Q: What does r2SCAN on HSE06 geometries give for Pd_Zn in wurtzite zinc monoxide (P63mc) (charge -1, spin 1/2, about Cs symmetry, nucleus: Zn with 4 O at 1.97 to 1.98 Å, 5.05 Å from the atom with the most spin)?
A: The quadrupole coupling constant of ⁶⁷Zn is 1.34 MHz and the Voronoi spin population of the atom is 0.003 electrons.